| Crystal | System | Theory | Remark | Result |
|---|---|---|---|---|
| reaction of the SiO<sub>2</sub> model cluster Si(OH)<sub>3</sub>-OSi(OH)<sub>3</sub> with OH⁻ and N(CH<sub>3</sub>)<sub>4</sub>⁺ in water that breaks the Si–O bond | 3 more waters included explicitly, 1 mol dm⁻³ etchant with its components already associated, proceeds associatively | LC-ωPBE-D3(BJ)/SMD//B3LYP-D4 | this method missed its lab check; the change with temperature is unreliable | log₁₀(k<sub>TST</sub>/s⁻¹) per bond (80 °C, [preassociated etchant] = 1 M) 4.4 |
| aqueous peracetic acid oxidation of the Si-Ge bond in a Si(OSiH<sub>3</sub>)<sub>3</sub>-GeH<sub>3</sub> cluster representing SiGe with a native oxide layer | stepwise oxidative pathway, 1 M etchant, 3 added explicit waters | PBE0-D3(BJ)/SMD//B3LYP-D4 | this method missed its lab check; the change with temperature is unreliable; ωB97M-V's barriers for Ge and SiGe are far above those from measured etch rates | log10 of the pseudo-first-order Eyring rate constant per bond in s⁻¹ at 80 °C and 1 mol/L etchant -0.4 |
| the aqueous cleavage of the Si-N bond of Si(NH2)2F-NHSiH3 (a cluster model of silicon nitride) by HF | 4 further explicit waters, etchant at 1 mol/L, associative path | PBE0-D3(BJ)/SMD//B3LYP-D4 | this method missed its lab check; the change with temperature is unreliable; probably overstates the barrier, as another protonated group would leave first; ωB97M-V's Si-N barriers are far below those from measured etch rates | log10 of the pseudo-first-order Eyring rate constant per bond in s⁻¹ at 80 °C and 1 mol/L etchant 4.1 |
| Sn-O scission by H<sub>2</sub>SO<sub>4</sub>(aq) in Sn(CH<sub>3</sub>)(OH)<sub>2</sub>-OSn(OH)<sub>2</sub>CH<sub>3</sub> (Sn-oxo resist cluster model) | reactants plus 3 explicit H2O, preformed etchant complex conc. 1 M, incoming group attaches to the metal first | LC-ωPBE-D3(BJ)/SMD//B3LYP-D4 | this method missed its lab check; the change with temperature is unreliable; the metal has fewer neighbors than in many solids, so may react far more easily than its film; the metal may hold too few waters; ωB97M-V's barriers on metals are below measured ones; forms with a further bridge, which can be much lower, were left out | log₁₀(k<sub>TST</sub>/s⁻¹) per bond (80 °C, [preassociated etchant] = 1 M) 8.6; log₁₀(k<sub>TST</sub>/s⁻¹) per bond (160 °C, [preassociated etchant] = 1 M) 9.3 |
| Si–Si bond cleavage by water in the Si cluster model SiH<sub>2</sub>(OH)-Si(OH)<sub>3</sub> in the aqueous phase | pure water, 3 explicit water molecules added, via the associative pathway | LC-ωPBE-D3(BJ)/SMD//B3LYP-D4 | this method missed its lab check; the change with temperature is unreliable | base-10 logarithm of the per-bond Eyring rate (s⁻¹) in neat water at 80 °C -7.4; base-10 logarithm of the per-bond Eyring rate (s⁻¹) in neat water at 160 °C -5.4 |
| HF<sub>2</sub>⁻-induced rupture of the Ge–Cl bond of Ge(OH)<sub>3</sub>-Cl in aqueous media | 3 extra explicit H2O, [etchant] = 1 M, associative pathway | LC-ωPBE-D3(BJ)/SMD//B3LYP-D4 | this method missed its lab check; the change with temperature is unreliable | log10 of the pseudo-first-order Eyring rate constant per bond in s⁻¹ at 80 °C and 1 mol/L etchant 7.3 |
| Si–H bond cleavage in SiH<sub>2</sub>F-H by H2O in aqueous solution | pure water, 3 explicit water molecules added, via the associative pathway | DLPNO-CCSD(T)/CBS//B3LYP-D4 plus ωB97M-V/SMD solvation | this method missed its lab check; the change with temperature is unreliable | base-10 logarithm of the per-bond Eyring rate (s⁻¹) in neat water at 80 °C -0.6; base-10 logarithm of the per-bond Eyring rate (s⁻¹) in neat water at 160 °C 0.7 |
| aqueous cleavage of the Ge-O bond of Ge(OH)3-OSiH3 (a cluster model of SiGe's oxide) by H2O2 (keeping its O-O bond) | 3 extra explicit H2O, [etchant] = 1 M, associative pathway | r2SCAN-D4/SMD//B3LYP-D4 | this method missed its lab check; the change with temperature is unreliable | log10 of the pseudo-first-order Eyring rate constant per bond in s⁻¹ at 80 °C and 1 mol/L etchant 3.1 |
| H<sub>3</sub>PO<sub>4</sub>-mediated Si–N bond scission in the SiCN model cluster Si(CH<sub>3</sub>)(NH<sub>2</sub>)<sub>2</sub>-NHSiH<sub>3</sub> in water | 3 extra explicit H2O, [etchant] = 1 M, associative pathway | LC-ωPBE-D3(BJ)/SMD//B3LYP-D4 | this method missed its lab check; the change with temperature is unreliable; probably overstates the barrier, as another protonated group would leave first; ωB97M-V's Si-N barriers are far below those from measured etch rates | log10 of the pseudo-first-order Eyring rate constant per bond in s⁻¹ at 80 °C and 1 mol/L etchant 4.6; log10 of the pseudo-first-order Eyring rate constant per bond in s⁻¹ at 160 °C and 1 mol/L etchant 6.0 |
| the aqueous cleavage of the Si-N bond of Si(NH2)3-NH2 (a cluster model of silicon nitride) by NH2OH (by its O) | 3 further explicit waters, etchant at 1 mol/L, associative path | DLPNO-CCSD(T)/CBS//B3LYP-D4 plus ωB97M-V/SMD solvation | this method missed its lab check; the change with temperature is unreliable; ωB97M-V's Si-N barriers are far below those from measured etch rates | log10 of the pseudo-first-order Eyring rate constant per bond in s⁻¹ at 80 °C and 1 mol/L etchant 1.2 |
| cleavage of the Si-N bond in Si(NH<sub>2</sub>)<sub>2</sub>(OH)-NHSiH<sub>3</sub> (Si3N4 cluster model) by aqueous F⁻ in the presence of NH<sub>4</sub>⁺ | 3 more waters included explicitly, 1 mol dm⁻³ etchant with its components already associated, proceeds associatively | PBE0-D3(BJ)/SMD//B3LYP-D4 | this method missed its lab check; the change with temperature is unreliable; probably overstates the barrier, as another protonated group would leave first; ωB97M-V's Si-N barriers are far below those from measured etch rates | log₁₀(k<sub>TST</sub>/s⁻¹) per bond (80 °C, [preassociated etchant] = 1 M) 4.6 |
| the aqueous cleavage of the Si-O bond of Si(OSiH3)(OH)2-OSiH3 (a cluster model of SiO2) by H2PO4⁻ | 3 further explicit waters, etchant at 1 mol/L, associative path | r2SCAN-D4/SMD//B3LYP-D4 | this method missed its lab check; the change with temperature is unreliable | log10 of the pseudo-first-order Eyring rate constant per bond in s⁻¹ at 80 °C and 1 mol/L etchant 4.2; log10 of the pseudo-first-order Eyring rate constant per bond in s⁻¹ at 160 °C and 1 mol/L etchant 3.8 |
| Si-O bond breaking by H2O, with assistance from H<sub>3</sub>PO<sub>4</sub>, in the water-solvated Si(OSiH<sub>3</sub>)<sub>2</sub>(OCH<sub>3</sub>)-OSiH<sub>3</sub> cluster model of SiO<sub>2</sub> | 3 extra explicit H2O, [etchant] = 1 M, associative pathway | r2SCAN-D4/SMD//B3LYP-D4 | this method missed its lab check; the change with temperature is unreliable | log10 of the pseudo-first-order Eyring rate constant per bond in s⁻¹ at 80 °C and 1 mol/L etchant -3.5; log10 of the pseudo-first-order Eyring rate constant per bond in s⁻¹ at 160 °C and 1 mol/L etchant -2.6 |
| HF-mediated hydrolysis of the Si–F bond on halogen-etched silicon in aqueous media (cluster model: Si(SiH<sub>3</sub>)<sub>3</sub>–F) | 3 extra explicit H2O, [etchant] = 1 M, associative pathway | PBE0-D3(BJ)/SMD//B3LYP-D4 | this method missed its lab check; the change with temperature is unreliable | log10 of the pseudo-first-order Eyring rate constant per bond in s⁻¹ at 80 °C and 1 mol/L etchant 0.6 |
| splitting of the silicon–nitrogen bond of Si(OH)<sub>2</sub>-NH in the Si(OH)<sub>2</sub>NH(SiH<sub>2</sub>NH) ring, a molecular model of silicon nitride, on reaction with HF in water | with 3 extra water molecules treated explicitly, 1 mol L⁻¹ etchant, direct pathway involving no adduct | r2SCAN-D4/SMD//B3LYP-D4 | this method missed its lab check; the change with temperature is unreliable; ωB97M-V's Si-N barriers are far below those from measured etch rates | log10 of the pseudo-first-order Eyring rate constant per bond in s⁻¹ at 80 °C and 1 mol/L etchant 4.7 |
| Si-O scission by NH<sub>2</sub>O⁻(aq) in Si(CH<sub>3</sub>)<sub>3</sub>-OSi(OH)<sub>3</sub> (silylated oxide/low-k cluster model) | 3 extra explicit H2O, [etchant] = 1 M, associative pathway | PBE0-D3(BJ)/SMD//B3LYP-D4 | this method missed its lab check; the change with temperature is unreliable | log10 of the pseudo-first-order Eyring rate constant per bond in s⁻¹ at 80 °C and 1 mol/L etchant -2.1 |
| rupture of the silicon–oxygen bond of the low-k organosilicate model compound Si(CH<sub>3</sub>)(OH)<sub>2</sub>-OH by H<sub>3</sub>PO<sub>4</sub> in an aqueous medium | 3 extra explicit H2O, [etchant] = 1 M, associative pathway | PBE0-D3(BJ)/SMD//B3LYP-D4 | this method missed its lab check; the change with temperature is unreliable | log10 of the pseudo-first-order Eyring rate constant per bond in s⁻¹ at 80 °C and 1 mol/L etchant 0.7; log10 of the pseudo-first-order Eyring rate constant per bond in s⁻¹ at 160 °C and 1 mol/L etchant 1.0 |
| aqueous cleavage of the Si-Si bond of Si(AsH2)(SiH3)(OH)-SiH3 (a cluster model of silicon with arsenic) by OH⁻ | 3 extra explicit H2O, [etchant] = 1 M, associative pathway | LC-ωPBE-D3(BJ)/SMD//B3LYP-D4 | this method missed its lab check; the change with temperature is unreliable | log10 of the pseudo-first-order Eyring rate constant per bond in s⁻¹ at 80 °C and 1 mol/L etchant 3.7 |
| acid hydrolysis of the In–N bond in the InN cluster model In(OH)F(H<sub>2</sub>O)-NHIn(OH)<sub>2</sub>(H<sub>2</sub>O) by aqueous H<sub>3</sub>O⁺ | microsolvated by 3 additional H2O, c(etchant) = 1 mol/L, bond hydrolysis | r2SCAN-D4/SMD//B3LYP-D4 | this method missed its lab check; the change with temperature is unreliable; the metal has fewer neighbors than in many solids, so may react far more easily than its film; the metal may hold too few waters; ωB97M-V's barriers on metals are below measured ones; forms with a further bridge, which can be much lower, were left out | log10 of the pseudo-first-order Eyring rate constant per bond in s⁻¹ at 80 °C and 1 mol/L etchant 2.3; log10 of the pseudo-first-order Eyring rate constant per bond in s⁻¹ at 160 °C and 1 mol/L etchant 4.2 |
| hydrolytic cleavage of the indium–oxygen bond of the In<sub>2</sub>O<sub>3</sub> model compound InF<sub>2</sub>(H<sub>2</sub>O)-OIn(OH)<sub>2</sub>(H<sub>2</sub>O) by H2O in an aqueous medium | hydrolysis pathway, in pure water, 3 extra water molecules treated explicitly | ωB97M-V/C-PCM//B3LYP-D4 | this method missed its lab check; the change with temperature is unreliable; the metal has fewer neighbors than in many solids, so may react far more easily than its film; the metal may hold too few waters; ωB97M-V's barriers on metals are below measured ones; forms with a further bridge, which can be much lower, were left out | base-10 logarithm of the per-bond Eyring rate (s⁻¹) in neat water at 80 °C 4.1; base-10 logarithm of the per-bond Eyring rate (s⁻¹) in neat water at 160 °C 5.6 |
| Si–Si bond cleavage by water in the Si cluster model SiHF<sub>2</sub>-SiH<sub>3</sub> in the aqueous phase | pure water, 3 explicit water molecules added, via the associative pathway | LC-ωPBE-D3(BJ)/SMD//B3LYP-D4 | this method missed its lab check; the change with temperature is unreliable | base-10 logarithm of the per-bond Eyring rate (s⁻¹) in neat water at 80 °C -2.7; base-10 logarithm of the per-bond Eyring rate (s⁻¹) in neat water at 160 °C -1.3 |
| Si–H oxidation in Si(SiH<sub>3</sub>)<sub>3</sub>–H (Si cluster model) by H<sub>2</sub>O<sub>2</sub>(aq) | stepwise oxidative pathway, 1 M etchant, 3 added explicit waters | DLPNO-CCSD(T)/CBS//B3LYP-D4 plus ωB97M-V/SMD solvation | this method missed its lab check; the change with temperature is unreliable | log10 of the pseudo-first-order Eyring rate constant per bond in s⁻¹ at 80 °C and 1 mol/L etchant -11.7 |
| Si–Si bond cleavage in the silicon cluster model SiH<sub>2</sub>(SiH<sub>3</sub>)-SiH<sub>3</sub> by HF<sub>2</sub>⁻ in the presence of NH<sub>4</sub>⁺ in aqueous solution | 3 more waters included explicitly, 1 mol dm⁻³ etchant with its components already associated, proceeds associatively | PBE0-D3(BJ)/SMD//B3LYP-D4 | this method missed its lab check; the change with temperature is unreliable | log₁₀(k<sub>TST</sub>/s⁻¹) per bond (80 °C, [preassociated etchant] = 1 M) -3.9 |
| acid hydrolysis of the Ta–O bond in the Ta<sub>2</sub>O<sub>5</sub> cluster model TaO(OH)<sub>2</sub>-OTaO(OH)<sub>2</sub> by aqueous H<sub>3</sub>O⁺ | microsolvated by 4 additional H2O, c(etchant) = 1 mol/L, bond hydrolysis | LC-ωPBE-D3(BJ)/SMD//B3LYP-D4 | this method missed its lab check; the change with temperature is unreliable; the metal has fewer neighbors than in many solids, so may react far more easily than its film; the metal may hold too few waters; ωB97M-V's barriers on metals are below measured ones; forms with a further bridge, which can be much lower, were left out | log10 of the pseudo-first-order Eyring rate constant per bond in s⁻¹ at 80 °C and 1 mol/L etchant 2.4; log10 of the pseudo-first-order Eyring rate constant per bond in s⁻¹ at 160 °C and 1 mol/L etchant 4.3 |